* Ag_Si substitutional defect at the (112) symmetric [1-10]-tilt grain boundary in C11b MoSi2, Γ = 1/0.82 atoms/nm²: RPBE (remark: not checked against measurements; the solute relaxes over 1 Å off that site) segregation energy from a substitutional site in bulk MoSi2 (negative if bound) (most stable site) -0.87 eV